Computed values

reaction Ti(N(CH3)2)3(NH3)(Cp)* → Ti(N(CH3)2)3(Cp)* + NH3* on N/Ti-terminated TiN(100) | rev-vdW-DF2 (remark: this method missed its lab check; only an estimate, as no saddle converged) | activation energy from the adsorbed reactant: 0.31 eV
B2 LuRh, relaxed using the r2SCAN functional | PBEsol + Boltzmann transport with a constant mean free path (remark: the same calculation in r2SCAN missed its lab check; the mean Hall coefficient's sign depends on the scattering that is assumed) | ordinary Hall effect (OHE) coefficient at 295 K (weak field, negative for electrons): -0.625 ×10⁻¹⁰ m³/C
gaseous InBr2, name: indium dibromide | ωB97X-D3(BJ) | Hirshfeld partial charge on indium: 0.45 e | Hirshfeld charge on each Br atom: -0.22 e | unpaired spin population on indium from Hirshfeld analysis: 0.63 | Hirshfeld spin density on each bromine atom: 0.18
polycrystalline bcc Mo interconnect line with a 1 nm nonconducting liner, trench twice as deep as wide, 295 K, diffuse walls, grain length three times the conductor's width | r2SCAN + a Boltzmann-Landauer line model (remark: not checked against measurements; some of the line model's inputs missed their lab checks; the grain boundaries' resistance may not be converged) | R/L at 12 nm trench width: 557 Ω/μm
tetragonal BaTiO₃ with a 180° domain wall parallel to (100), with a and b clamped to SrTiO3 | r2SCAN+rVV10 (remark: not checked against measurements) | σDW: 17.7 mJ/m² | domain-wall sideways-motion barrier per unit area (entire wall advancing one step): 80.0 mJ/m² | polarization change across the domain wall: 86.8 μC/cm2 | normal expansion at the domain wall, δ⊥: 1 pm | largest Bloch-like polar displacement in the wall: 0.000 Å
wurtzite-type AlN with calcium substituted on 12.5% and germanium on 12.5% of the cation sites, fully relaxed Al₃₆Ca₆Ge₆N₄₈ supercell, one special quasi-random structure | r2SCAN+rVV10 | effective coordination number of N: 3.6 | average length of bonds to N: 1.901 Å
oxidative addition reaction IrCl(CO)₃ + HCl → IrHCl₂(CO)₃ in the gas phase | PW6B95-D3(BJ)//ωB97X-D3(BJ) (remark: the same calculation in ωB97M-V missed its lab check on transition metals' reaction enthalpies; the path may end in a higher isomer of the product) | ΔH of reaction at 298 K: -11.3 kJ mol⁻¹
gaseous In(AsH3), name: (arsine)indium | ωB97M-V//ωB97X-D3(BJ) (remark: not checked against measurements) | IE_v: 5.29 eV | adiabatic ionization energy: 5.20 eV | vertical electron affinity EA_v: 0.26 eV | adiabatic electron affinity Eea: 0.36 eV | anion VDE: 0.36 eV
reaction [WF₅(OH)](aq) ⇌ [WOF₅]⁻(aq) + H⁺(aq) | ωB97M-V/SMD//B3LYP-D4 with no outer waters and a literature proton hydration energy (remark: this method missed its lab check; the method's mean absolute error on like measurements is 4.1 log units) | negative base-10 logarithm of the acid dissociation constant at 25 °C: -18.9 | standard-state reaction Gibbs free energy (25 °C): -107.6 kJ mol⁻¹
C substituting for Si at the Σ11 (113)[1-10] symmetric tilt grain boundary in fluorite CoSi2, substituting on the most open Si site, one solute atom per 0.94 nm² | r2SCAN (remark: not checked against measurements) | segregation energy relative to a substitutional site in bulk CoSi₂ (negative = favorable segregation): 0.05 eV
CH₂C(C)C(C)CH₂O adsorbate on Ru(0001) | r2SCAN+rVV10//rev-vdW-DF2 (remark: the same calculation in rev-vdW-DF2 missed its lab check) | reaction energy to form it from the gases CH₄, H₂O and H₂: 6.50 eV
the gas-phase dissociative ionization e⁻ + ZrCl4(NHMe2) → ZrCl4 + HNMe2⁺ + 2 e⁻ | r2SCAN-D4//ωB97X-D3(BJ) (remark: not checked against measurements) | thermochemical threshold at 0 K: 8.97 eV
gas-phase electron-impact dissociative ionization e + GeHI₃ → GeI₃⁺ + H + 2e | r2SCAN-D4//ωB97X-D3(BJ) (remark: not checked against measurements) | thermochemical threshold at 0 K: 10.45 eV
pristine tungsten (100) surface, one impact of a neutral 8 eV He atom, incident along the normal, on a line that passes 0.70 Å from W at the top and 1.64 Å from W 1.5 Å below the top, slab at 0 K | r2SCAN molecular dynamics (remark: one trajectory, not a mean) | largest depth attained by He along the inward normal from the uppermost host atom (negative above it): -0.98 Å | distance of closest approach between the projectile and any W atom: 1.29 Å | largest kinetic energy acquired by a recoiling W atom of the target: 0.34 eV
SiO₂(101) (α-cristobalite, single SiOH: 4.9 nm⁻²), N atom (in C3H9NSi; bonded to 2 C and Si; accepting an H bond from O) of the adsorbed product of the step O-SiMe2(NMe2)* + H → O-SiMe(NMe2)* + CH4 (earlier: SiMe2(NMe2)2 binds at O-H and loses NMe2 as HNMe2), at a coverage of 0.61/nm² | PBEsol ΔSCF on r2SCAN+rVV10 geometries (remark: its lab check passed, but had no case like this; the product may have lower forms) | N 1s core ionization energy (relative to the vacuum level of the surface with no adsorbate, calibrated using one experimental peak): 404.73 eV
gas-phase reaction GeH3(NEtMe) → GeH3(NHMe) + C2H4 | ωB97M(2)//PBE0-D3(BJ) (remark: not checked against measurements) | one-step enthalpy of the transition state relative to the reactants at 298 K: 269.5 kJ mol⁻¹
a free-standing (-101) film of 8 cation layers cut from monoclinic (P21/c) HfO2, with 1 × (O replaced by NH) on each face per 35 Å² cell | LDA on r2SCAN+rVV10 geometries (remark: not checked against measurements; sensitive to the arrangement of H) | absolute vacuum-level difference between the two surfaces: 0.00 eV
Ni2HfGa [Fm-3m], r2SCAN structure | r2SCAN with spin–orbit coupling | ρ₀λ product (constant mean free path approximation): 10.7 ×10⁻¹⁶ Ω m²
LuSi [Cmcm], interstitial silicon (Siᵢ) | PBEsol + defect scattering theory (remark: not checked against measurements) | orientationally averaged specific residual resistivity (dilute limit): 42.3 μΩ cm per at.%
gas-phase reaction of IrF₆ with HN(CH₃)₂ to form Ir(N(CH₃)₂)F₅ by proton transfer and HF elimination | transition-state theory with Eckart tunneling on ωB97M-V//ωB97X-D3(BJ) (remark: this method missed its lab check on rates; needs a change of spin, so may be far slower; strong spin-orbit coupling is left out) | base-10 logarithm of the bimolecular rate constant in cm³/(molecule·s) at 100 °C for the quartet pathway in the high-pressure limit: -13.0 | base-10 logarithm of the bimolecular rate constant in cm³/(molecule·s) at 200 °C for the quartet pathway in the high-pressure limit: -12.8 | base-10 logarithm of the bimolecular rate constant in cm³/(molecule·s) at 300 °C for the quartet pathway in the high-pressure limit: -12.7 | base-10 logarithm of the bimolecular rate constant in cm³/(molecule·s) at 400 °C for the quartet pathway in the high-pressure limit: -12.5
interstitial H in amorphous In-Ga-Zn oxide (In:Ga:Zn = 2:1:3), Fermi level at the conduction band minimum, against ½H2 | HSE06 (remark: a learned potential made the glass; the activation energy is too high, to judge by measurements) | σ over samples of min E_f + Em (long-range), charge +1: 0.11 eV
gaseous NiBr2, name: nickel dibromide | B2GP-PLYP-D3(BJ)//ωB97X-D3(BJ) (remark: not checked against measurements; a ground state's spin is unsure) | ionization energy (adiabatic, cation rearranged): 10.65 eV
gas-phase electron-impact dissociative ionization CoF(NH₂) + e⁻ → F⁺ + Co(NH₂) + 2e⁻ | r2SCAN-D4//ωB97X-D3(BJ) (remark: not checked against measurements; an electronic state is unsure) | thermochemical threshold at 0 K: 23.03 eV
gaseous 1-ethylcyclopentadiene (EtCpH), C atom (bonded to 2 H and 2 C; C-C 1.50 Å), free gas-phase molecule | PBEsol ΔSCF on r2SCAN+rVV10 geometries | C 1s binding energy (referenced to the vacuum level, calibrated to one measured line): 290.73 eV | EB(C 1s) − EB(C 1s of C bonded to 4 H in gas-phase CH₄): -0.11 eV
one N atom replacing one O atom in amorphous Ga-Zn oxide (Ga:Zn atomic ratio 1:2), O site, originally CN = 3 with r(O–Ga) = 1.86, 1.87 Å and r(O–Zn) = 2.00 Å | HISS (remark: a learned potential made the glass; not checked against measurements, and a related check on crystals missed; one site in one model) | transition level (-1/+1) below Ec: 1.62 eV | transition level (-1/+1) above Ev: 2.09 eV
Ge:Hf₀.₅Zr₀.₅O₂ in the non-polar Pbcn phase, 3.12% Ge on cation sites, fully relaxed Zr₁₆Hf₁₅GeO₆₄ supercell, one special quasi-random structure | HSE06 on r2SCAN+rVV10 geometries (remark: not checked against measurements) | highest occupied level relative to that of the polar Pca2_1 phase, aligned at the anions: -0.38 eV | anion-aligned conduction band edge, with the polar Pca21 phase's conduction band edge as zero: -0.12 eV
Si–O bond rupture by aqueous OH⁻ attack on borosilicate glass modeled as the Si(OH)₃–OB(OH)₃⁻ cluster, extra explicit waters: 3, etchant: 1 M, mechanism: associative, path: alternative to the lowest found | PBE0-D3(BJ)/SMD//B3LYP-D4 (remark: this method missed its lab check; continuum solvation is poor at so high a charge) | Gibbs free energy barrier at 25 °C (largest rise from the reactants or any preceding minimum): 72.0 kJ mol⁻¹
amorphous indium gallium zinc oxide with an atomic ratio of In:Ga:Zn = 5:1:6, O atom (bonded to 1 In and 3 Zn; 3.46 Å from the defect) at an O vacancy holding two H (charge 0; as two H on metals; the missing O was bonded to 2 In and 1 Ga; nearest metals Ga at 1.8 Å, In at 2.1 Å, Zn at 3.0 Å, In at 3.2 Å and Zn at 3.4 Å) | r2SCAN (remark: not checked against measurements; a learned potential made the glass; includes a lasting rearrangement of the glass; with the core hole its sign may differ) | initial-state ΔBE(O 1s) vs. the O mean in the defect-free film: -0.15 eV | initial-state ΔBE(O 1s) vs. the same atom without the defect: -0.13 eV
bimolecular gas-phase addition step Si₂H₆ + MoO₂Br₂ → MoO(SiH₃O)(SiH₃)Br₂ | ωB97X-D3(BJ) | Mo partial charge in the first reactant (Hirshfeld scheme): 0.83 e | length of the reacting Si–Si bond in the second reactant: 2.33 Å | Mayer bond order of the reacting Si–Si bond in the second reactant: 0.95 | partial atomic charge (Hirshfeld) on the reacting silicon of the second reactant: 0.2 e
4H-SiC(0001), with one OH on each top Si atom, reaction Ru(tmm)(CO)3 → Ru(tmm)(CO)2* + CO (Ru(tmm)(CO)3 = tricarbonyl(trimethylenemethane)ruthenium), 0.98 nm² cell | r2SCAN+rVV10 (remark: this method missed its lab check on barriers; a higher saddle may lie on the way; on the hexagonally stacked one of this polytype's two terraces) | ETS − EIS, with the adsorbed state as initial state (IS): 1.87 eV | saddle-point energy relative to the isolated reactants: 1.37 eV
amorphous InGaZnO4 with 6.9 OH per nm², Cl atom (bonded to Mo) of intact adsorbed MoO2Cl2, coverage 0.86 per nm² | HSE06 ΔSCF on r2SCAN+rVV10 geometries (remark: its lab check passed, but had no case like this; one small patch, and a learned potential made the glass; the surface is metastable, as it has a lower form; partly dissociated, with a bond stretched by over 18%; at best metastable, as a reacted form is lower; a bond of the surface opens) | Cl 2p3/2 core ionization energy (relative to the vacuum level of the surface with no adsorbate, calibrated using one experimental peak): 203.62 eV
single Mo atom on freestanding 1T-SnS₂ monolayer with one S vacancy in the top S layer | rev-vdW-DF2 on r2SCAN+rVV10 geometries (remark: not checked against measurements; the highest hop lies on one face, not in the crossing) | cross-layer diffusion barrier from the global-minimum site: 3.17 eV